{"compound": "gaseous Sn(NHMe)", "system": "name: (methylamido)tin", "method": "ωB97M-V//ωB97X-D3(BJ)", "remark": "not checked against measurements", "adiabatic electron affinity EA_ad [eV]": 0.54}